DFT results

compound, system, method, (+/0) charge transition level above the VBM [eV], (+/0) charge transition level below the CBM [eV]
orthorhombic silver aluminate, Ag(i) defect, DFT-HSE06, 2.32, 0.07